According to rev-vdW-DF2, the reaction Cu(P(CH3)3)(acac)* → Cu(acac)* + P(CH3)3* on Al-terminated θ-CuAl2(001) precovered with 5.5 CH3 per nm² (1.83 nm² cell, acac: acetylacetonate) (remark: the saddle has no imaginary mode on a rigid slab; the surface itself rearranges; the layer rearranges into a higher form than its reference, and a lower one may exist; further bonds break past the saddle) has a length of the breaking Cu-P bond in the transition state of 3.51 Å, a net charge on the adsorbate at the saddle point (Bader partitioning) of -3.45 e and a ZPE difference between transition state and initial state of 0.02 eV.